{"formula": "2H-SnS2", "xc": "TASK", "remark": "doubtful", "directional harmonic mean hole mass ⟨1/mh*⟩⁻¹ [m₀]": 1.670}
{"formula": "tin niobium lead oxide Sn2NbPbO6", "sg": "P4mm, no. 99", "xc": "TASK", "calculated VBM–CBM gap [eV]": 0.0}
{"formula": "barium calcium ruthenium selenide Ba2CaRuSe6", "sg": "I4/m, no. 87", "case": "biaxially strained by +2.4% in the (001) plane", "xc": "r2SCAN", "net magnetic moment μ [μB per atom]": 0.1}
{"formula": "Co8Mn3AlGa4", "sg": "Pm-3m", "xc": "LDA", "mean density of states in a window of roughly ±0.4 eV centred on EF [states/eV per atom]": 0.749, "spin polarization ratio near the Fermi energy [%]": 53.33, "highest spin magnetic moment among all atomic sites [μ_B]": 2.589}
{"formula": "Au5Zn3", "sg": "P4/mmm", "case": "at 5 GPa", "xc": "HISS", "mean density of states in a window of roughly ±0.2 eV centred on EF [states/eV per atom]": 0.175}
{"formula": "cesium palladium magnesium bromide Cs2PdMgBr6", "sg": "I4/mmm, no. 139", "xc": "PET-MAD-S 1.6 (machine-learned potential)", "remark": "without LO-TO splitting", "top zone-centre optical mode [cm⁻¹]": 335}
{"formula": "sodium silver thallium sulfide Na2AgTl3S6", "sg": "C2/m, no. 12", "case": "biaxially strained by +2.25% in the (001) plane", "xc": "r2SCAN", "mean atomic volume [Å3/atom]": 22}
{"formula": "ZrS2O8", "sg": "C2/m, no. 12", "xc": "rev-vdW-DF2", "50th-percentile optical transition energy [eV]": 9.920}
{"formula": "magnesium tantalum oxide Mg2Ta2O7", "sg": "C2/m, no. 12", "case": "ε = -1.5% along [100], all other strain components zero", "xc": "PET-MAD-S 1.6 (machine-learned potential)", "energy relative to the unstrained structure [meV/atom]": 2.469, "longitudinal stress in uniaxial tension (+) or compression (−) [GPa]": -3.958}
{"formula": "In2Al2Ga2Te5Se", "sg": "Cm, no. 8", "case": "+3% strain applied along the [010] axis", "xc": "HSE06+D3", "calculated VBM–CBM gap [eV]": 1.5}
{"formula": "NiSeO", "sg": "P213, no. 198", "xc": "r2SCAN", "formation enthalpy [eV atom⁻¹]": -0.4}
{"formula": "Ti2SiGe", "sg": "Pmmm", "xc": "vdW-DF-cx", "formation enthalpy [eV atom⁻¹]": -0.6}